We ran HSE06 on a V_O+NH defect near the interface of monoclinic-phase HfO2(001) on amorphous SiO2 (within monoclinic HfO2, 0.2 Å away from interface no. 1) (remark: one site in one model; a metastable level; involves a charge at which the stack's own anions bond to each other; this method missed its lab check) and found that its +2/+1 transition energy with respect to the valence-band top of monoclinic HfO2 is 1.33 eV.